DFT results

Formula  Case  Method  Remark  O K-edge absorption onset at a cross section of 0.25 Mb [eV]  O K-edge XAS centroid (528–548 eV) [eV]  Position of the 1st of 2 absorption peaks at the O K edge [eV]  O K-edge absorption peak energy (2nd of 2 peaks) [eV]
InGaZnO<sub>4</sub> (amorphous, quench rate = 3 K/ps)  O atom (neighbours Ga at 1.94 Å (which has 5 O), Ga at 1.99 Å (5 O), In at 2.24 Å (5 O), In at 2.30 Å (6 O); 1.74 Å from the defect) at an O vacancy (charge +2; the missing O was bonded to 3 Ga; nearest metals Ga at 1.7 Å, Ga at 2.1 Å, Ga at 2.7 Å, Ga at 2.7 Å and In at 3.3 Å), convolved with a 1 eV broadening function, energies calibrated on the observed peak of ZnO  r²SCAN with a full core hole  such values missed their lab check; a learned potential made the glass; includes a lasting rearrangement of the glass  532.12  538.82  533.8  539.7